With LAK on r²SCAN geometries, we obtain for an O atom (bonded to 1 In, 1 Ga and 2 Zn; 3.86 Å from the defect) at interstitial H (charge +1; as a hydroxyl; nearest metals Zn at 2.2 Å, In at 2.6 Å, Ga at 2.7 Å, In at 2.8 Å and Ga at 2.9 Å) in amorphous InGaZnO4 (remark: such values missed their lab check; a learned potential made the glass) a NQCC C_Q for ¹⁷O of -1.95 MHz.